First-principles data

We ran PBEsol on tetragonal In3ZnSr (No. 107) and found that its electronic DOS in a window of about ±0.2 eV centered on the Fermi energy is 0.261 states/eV per atom.

We ran MVS on D022 Al3V (+1% biaxial strain parallel to (110)) and found that its electronic DOS in a window of about ±0.2 eV centered on the Fermi energy is 0.236 states/eV per atom and its mean magnitude of the group velocity on the Fermi surface is 2.237 10⁵ m/s.

When NbMo (Cmmm) is calculated with vdW-DF-cx, the electronic DOS in a window of about ±0.2 eV centered on the Fermi energy is 0.623 states/eV per atom and the mean magnitude of the group velocity on the Fermi surface is 7.628 10⁵ m/s.

We ran r²SCAN on monoclinic Ni2Co (No. 12) (-2% [010] uniaxial strain) and found that its electronic DOS in a window of about ±0.2 eV centered on the Fermi energy is 0.847 states/eV per atom, its electron spin polarization in an energy window around E_F is -68.67 % and its highest spin magnetic moment among all atomic sites is 1.899 Bohr magnetons.

We ran TM on rhombohedral AgCo3Ru (No. 160) and found that its electronic DOS in a window of about ±0.2 eV centered on the Fermi energy is 1.125 states/eV per atom, its electron spin polarization in an energy window around E_F is -36.72 % and its highest spin magnetic moment among all atomic sites is 1.837 Bohr magnetons.

We ran r²SCAN on SrAgAl (P-62m) (on the lattice of SrAgIn) and found that its electronic DOS in a window of about ±0.2 eV centered on the Fermi energy is 0.553 states/eV per atom, its c11 is 0.77 GPa, its c12 is 55.99 GPa, its c13 is 18.34 GPa, its c33 is 75.00 GPa and its c44 is 24.58 GPa.

When tetragonal AlMg2O4 (No. 139) is calculated with vdW-DF, the electronic DOS in a window of about ±0.2 eV centered on the Fermi energy is 0.592 states/eV per atom.

When B2 PdTi (No. 221) is calculated with LDA, the electronic DOS in a window of about ±0.2 eV centered on the Fermi energy is 1.510 states/eV per atom and the mean magnitude of the group velocity on the Fermi surface is 3.685 10⁵ m/s.

We ran LDA on tetragonal Pb2Ni2Sr (No. 139) and found that its electronic DOS in a window of about ±0.2 eV centered on the Fermi energy is 0.653 states/eV per atom.

We ran r2SCAN+rVV10 on Ti6O (P-31m) (+2% uniaxial strain along [0001]) and found that its electronic DOS in a window of about ±0.2 eV centered on the Fermi energy is 0.727 states/eV per atom.

When tetragonal VTa8 (No. 139) is calculated with MS-PBEl, the electronic DOS in a window of about ±0.2 eV centered on the Fermi energy is 1.432 states/eV per atom.

We ran OFR2 on MgRu2P (Cmcm) and found that its electronic DOS in a window of about ±0.2 eV centered on the Fermi energy is 0.548 states/eV per atom.

We ran PBEsol on AlB2-type VB2 (No. 191) and found that its electronic DOS in a window of about ±0.2 eV centered on the Fermi energy is 0.394 states/eV per atom, its mean magnitude of the group velocity on the Fermi surface is 5.038 10⁵ m/s, its G_Hill is 255.5 GPa, its VRH-averaged elastic modulus E is 596.8 GPa, its c11 is 710.8 GPa and its c12 is 126.0 GPa. In experiments on it, the Young's modulus is 510 GPa.

We ran v2-sregTM on monoclinic NbHf2S5Te (No. 8) (-0.5% [100] uniaxial strain) and found that its electronic DOS in a window of about ±0.2 eV centered on the Fermi energy is 0.390 states/eV per atom.

When tetragonal RhW5 (No. 123) (constrained to the Cr5Rh lattice) is calculated with rMS-RPBEl, the electronic DOS in a window of about ±0.2 eV centered on the Fermi energy is 0.676 states/eV per atom.

We ran r2SCAN+D3(BJ) on monoclinic SnHfS3Se (No. 8) (-2.4% [010] uniaxial strain, lateral dimensions fixed) and found that its electronic DOS in a window of about ±0.2 eV centered on the Fermi energy is 0.071 states/eV per atom, its strain energy is 6.335 meV/atom and its uniaxial stress (+ tensile, − compressive) is -3.405 GPa.

We ran PBEsol on tetragonal La4PSe3 (No. 139) and found that its electronic DOS in a window of about ±0.2 eV centered on the Fermi energy is 0.497 states/eV per atom, its G_Hill is 40.60 GPa, its VRH-averaged elastic modulus E is 103.8 GPa, its c11 is 195.9 GPa, its c12 is 20.03 GPa and its c13 is 20.30 GPa.

We ran WC on CrC (Fm-3m) (-1% biaxial strain in the (001) plane) and found that its electronic DOS in a window of about ±0.2 eV centered on the Fermi energy is 1.066 states/eV per atom and its mean magnitude of the group velocity on the Fermi surface is 2.895 10⁵ m/s.

When orthorhombic PtV3B4 (No. 47) (-3% biaxial strain parallel to (001)) is calculated with r²SCAN, the electronic DOS in a window of about ±0.2 eV centered on the Fermi energy is 0.739 states/eV per atom, the strain energy is 19.28 meV/atom and the mean in-plane normal stress in the tension-positive convention is -10.06 GPa.

When tetragonal SnAu (No. 123) is calculated with WC, the electronic DOS in a window of about ±0.2 eV centered on the Fermi energy is 0.433 states/eV per atom and the mean magnitude of the group velocity on the Fermi surface is 11.84 10⁵ m/s.

We ran HISS on tetragonal CdNb2Ti (No. 131) and found that its electronic DOS in a window of about ±0.2 eV centered on the Fermi energy is 0.918 states/eV per atom.

When tetragonal Zn6AgBa (No. 123) is calculated with PBEsol, the electronic DOS in a window of about ±0.2 eV centered on the Fermi energy is 0.484 states/eV per atom.

When monoclinic Al5IrTi2 (No. 12) is calculated with HISS, the electronic DOS in a window of about ±0.2 eV centered on the Fermi energy is 0.295 states/eV per atom, the G_Hill is 81.23 GPa, the VRH-averaged elastic modulus E is 205.9 GPa, the Hill-averaged Poisson ratio is 0.267, the longitudinal sound velocity v_l (polycrystalline) is 6.639 km s⁻¹ and the polycrystalline shear wave velocity is 3.742 km s⁻¹.

We ran r²SCAN on tetragonal CdPb3Se4 (No. 123) (-3% [110] uniaxial strain) and found that its electronic DOS in a window of about ±0.2 eV centered on the Fermi energy is 0.014 states/eV per atom, its strain energy is 10.69 meV/atom and its uniaxial stress (+ tensile, − compressive) is -4.217 GPa.